Calculated properties

With rev-vdW-DF2, we obtain for AlH(CH3)Cl* → Al(CH3)Cl* + H* on θ-CuAl2(101) (Al/Cu-terminated) a stretched Al-H bond length in the TS geometry (bond breaking) of 2.70 Å, an imaginary frequency of the transition state (magnitude, rigid slab) of 189 cm^-1, a Bader charge on the adsorbate in the transition state (net) of -0.20 e and a zero-point energy correction to the forward activation energy of -0.06 eV. With rev-vdW-DF2, we obtain for the reaction AlH3(N(CH3)3)* → AlH2(N(CH3)3)* + H* on Al/Ir-terminated IrAl(110) precovered with 2.9 PF3 per nm² (1.02 nm² cell) a stretched Al-H bond length in the TS geometry (bond breaking) of 2.76 Å, an imaginary frequency of the transition state (magnitude, rigid slab) of 391 cm^-1, a Bader charge on the adsorbate in the transition state (net) of 0.86 e and a zero-point energy correction to the forward activation energy of -0.04 eV. Calculations on the reaction AlH3(N(CH3)3)* → AlH2(N(CH3)3)* + H* on Al/Ni-terminated NiAl(110) precovered with 3.7 (Cp) per nm² (1.64 nm² cell) with rev-vdW-DF2 (remark: the layer rearranges into a higher form than its reference, and a lower one may exist) yield a stretched Al-H bond length in the TS geometry (bond breaking) of 2.55 Å, an imaginary frequency of the transition state (magnitude, rigid slab) of 309 cm^-1, a Bader charge on the adsorbate in the transition state (net) of 0.36 e and a zero-point energy correction to the forward activation energy of -0.05 eV.